Crystal	Space group	System	Functional	Remark	Result
AgAl<sub>2</sub>NaSe<sub>4</sub>	#82	(1 0 1) surface, against: water	r²SCAN+rVV10	from the mean of two faces 1.0 eV apart	semi-local DFT ionization potential (IP) 5.75 eV; electron affinity (semilocal DFT) 3.48 eV
Ge<sub>51</sub>Pb	#146	-	r²SCANh	-	average volume per atom 22.9 Å³/atom
calcite-type BO<sub>3</sub>Sc	-	-	DFT (r2SCAN)	-	ΔE<sub>f</sub> -3.27 eV per atom
Nb<sub>5</sub>Os<sub>2</sub>W	#166	-	DFT (r2SCAN)	-	net magnetic moment μ 0.00 μB/atom
Pd<sub>5</sub>TeY	#123	-	DFT (r2SCAN)	-	ρ 9.69 g cm⁻³; formation energy with respect to competing phases 13 meV atom⁻¹; energy of cohesion 4.48 eV per atom; DOS at the Fermi level 0.38 per eV per atom
(CO2)(TeF6)	P2/m	-	r²SCAN+rVV10	-	shear elastic modulus 6.8 GPa; Young's modulus 17.2 GPa
CuO<sub>2</sub>Ti<sub>4</sub>	#194	(10-12) surface	DFT (r2SCAN)	-	E<sub>vac</sub> − E<sub>F</sub> 3.81 eV
Se<sub>8</sub>Tb<sub>6</sub>Th	#63	-	DFT (r2SCAN)	4f moments left out	net magnetic moment μ 0.00 μB/atom
Ni7Cu5	P63	(0001) surface	DFT (r2SCAN)	-	E<sub>ad</sub> (intact H<sub>2</sub>, r2SCAN) -0.48 eV
Ge<sub>2</sub>Y<sub>3</sub>	#148	-	DFT (PBEsol)	-	calculated bandgap energy 0.00 eV
AlSiTe	#166	-	hybrid DFT (HSE06)	-	calculated bandgap energy 1.54 eV
MgMnSc<sub>4</sub>Se<sub>8</sub>	#216	-	DFT (r2SCAN)	the magnetic order is undecided	net magnetic moment μ 0.36 μB/atom
ZnMo2O4	C2/c	-	DFT (r2SCAN)	-	average volume per atom 11.2 Å³/atom
Co2Pt2N	I4/mmm	elements: metals	DFT (r2SCAN)	-	minimum anti-site pair energy 1.16 eV
MoHgB	Imma	(001) surface	the study of adsorption in HSE06 (starting from r²SCAN's structures)	-	O adsorption energy (HSE06) 1.55 eV
Ca<sub>3</sub>Cr<sub>2</sub>O<sub>7</sub>Sr<sub>2</sub>	#71	-	DFT (r2SCAN)	-	bulk modulus B<sub>0</sub> 113 GPa
RuNb38O39	Pmmm	-	DFT (r2SCAN)	-	ΔE<sub>f</sub> -2.18 eV per atom
I<sub>3</sub>InSn	#62	-	DFT (r2SCAN)	-	bulk modulus B<sub>0</sub> 12 GPa
Cl<sub>14</sub>Co<sub>14</sub>RbSi<sub>14</sub>Y<sub>21</sub>	#147	-	r²SCAN+rVV10	-	largest atom-resolved magnetic moment 0.61 μ_B; spontaneous magnetization 0.00 T; modulus of the electron spin polarization P(E<sub>F</sub>) 0.00 %; min(E<sub>non</sub>-FM) − E<sub>FM</sub> -5 meV per magnetic atom
Bi<sub>2</sub>S<sub>2</sub>Te	#160	-	r²SCAN+rVV10	-	shear elastic modulus 21 GPa; Young's modulus 52 GPa
HfHgS<sub>6</sub>Sc<sub>2</sub>	#141	-	DFT (r2SCAN)	-	net magnetic moment μ 0.00 μB/atom
Ga14RuSiN16	Cm	-	DFT (r2SCAN)	-	shear elastic modulus 94 GPa; Young's modulus 242 GPa
Ba<sub>5</sub>Hf<sub>2</sub>S<sub>11</sub>	#2	-	DFT (r2SCAN)	-	ρ 4.63 g cm⁻³; formation energy with respect to competing phases 34 meV atom⁻¹; energy of cohesion 5.07 eV per atom; DOS at the Fermi level 0.03 per eV per atom
In<sub>21</sub>Li<sub>17</sub>O<sub>40</sub>	#1	-	DFT (r2SCAN)	-	ρ 5.96 g cm⁻³; formation energy with respect to competing phases 26 meV atom⁻¹; energy of cohesion 4.36 eV per atom